Simulation summary

## YScPt2Ga2 [P-3m1]
r2SCAN results
formation energy: -1.17 eV per atom

## KCu2Br2Cl [Cmcm]
r2SCAN+rVV10 results
formation energy: -0.96 eV per atom

## Y6Si2PSe3 [C2/m]
r2SCAN results
formation energy: -1.71 eV per atom

## Sr2Au5Al3 [Ibam]
r2SCAN results
formation energy: -0.67 eV per atom

## MgAg2Zn3 [Fmmm]
r2SCAN results
formation energy: -0.02 eV per atom

## Pr5CuBi3 [P63/mcm]
r2SCAN+rVV10 results
formation energy: -0.86 eV per atom

## KCeGaS4 [P21/m]
r2SCAN+rVV10 results
formation energy: -1.52 eV per atom

## TiRhIrSn [I-4m2]
r2SCAN results
formation energy: -0.73 eV per atom

## Ca3Cu7Si4 [C2/m]
r2SCAN results
formation energy: -0.31 eV per atom

## Ba3U4N9 [R-3m]
r2SCAN results
formation energy: -1.47 eV per atom

## VW4Si3 [I4/mcm]
r2SCAN results
formation energy: -0.30 eV per atom

## Ca2AlTiO5 [Cc]
r2SCAN+U results
formation energy: -3.32 eV per atom

## Sr3V5O12 [I41/acd]
r2SCAN+U results
formation energy: -2.81 eV per atom

## ZrNbGa [I4/mmm]
r2SCAN results
formation energy: -0.51 eV per atom

## C6H6AgClN4O4 [P-1]
r2SCAN+rVV10 results
formation energy: -0.03 eV per atom

## Sc4CoAs [Pnma]
r2SCAN results
formation energy: -0.62 eV per atom

## Sr2CuNSe [P4/mmm]
r2SCAN results
formation energy: -1.18 eV per atom

## CuCoSe4 [P2/m]
r2SCAN results
formation energy: -0.23 eV per atom

## LaZrGa3 [Cmcm]
r2SCAN results
formation energy: -0.69 eV per atom

## Mg2Ag5In2 [Amm2]
r2SCAN results
formation energy: -0.09 eV per atom

## GdCmV2O8 [I-4m2]
r2SCAN results
formation energy: -3.21 eV per atom

## MnGe2Te2F2 [P-4m2]
r2SCAN results
formation energy: -0.84 eV per atom

## Ba4Zn3In [Pmm2]
r2SCAN results
formation energy: -0.27 eV per atom

## LaPt2SbAs [P4/nmm]
r2SCAN results
formation energy: -1.04 eV per atom